First-principles data

harmonic transition-state theory on optB88-vdW//rev-vdW-DF2 predicts that the elementary step CH3C(C)CHC(CH3)CH2O* + O* → CH3C(C)CHC(CH3)CHO* + OH* on Ru(0001) (remark: the same calculation in rev-vdW-DF2 missed its lab check on barriers) has a log10 of the site-normalized forward rate constant in s⁻¹ at unit coverages, 200 °C of -4.3, a log10 of the site-normalized forward rate constant in s⁻¹ at unit coverages, 300 °C of -1.2, a log10 of the site-normalized forward rate constant in s⁻¹ at unit coverages, 400 °C of 1.0 and a lg(k_rev/s⁻¹) at 300 °C, site-normalised, unit coverages of 1.3.